We ran HSE06 on r2SCAN geometries on an O atom (bonded to 2 In and 1 Ga; to 3 In and 1 Ga without the defect; 2.63 Å from the defect) at an O vacancy holding two H (charge 0; as two H on metals; the missing O was bonded to 2 In, 1 Ga and 1 Zn; nearest metals In at 2.0 Å, Ga at 2.3 Å, In at 2.5 Å, Zn at 2.5 Å and Zn at 3.4 Å) in low-density a-InGaZnO4 model with ρ = 4.75 g·cm⁻³ (remark: such values missed their lab check; a learned potential made the glass) and found that its quadrupole coupling C_Q of ¹⁷O is 5.53 MHz. When the reaction Ru(EtCp)2 → Ru(EtCp)* + EtCp* (Ru(EtCp)2 = bis(ethylcyclopentadienyl)ruthenium) at a full inhibitor layer of acetic acid (bound by AcOH → C2H3O2* + ½ H2; 6.8 per nm²), less one molecule per cell, on Co (0001), bare (A = 1.47 nm² per cell) is calculated with optB88-vdW//r2SCAN+rVV10 (remark: not checked against measurements; from a constrained structure, not a true saddle; the inhibitors move aside, over an unknown barrier), the transition-state energy (relative to the separated reactants) is 3.59 eV, the activation barrier (from the adsorbed state) is 4.69 eV and the shift of the transition-state energy by the inhibitor (inhibited less uninhibited surface, each at its best site) is 4.04 eV.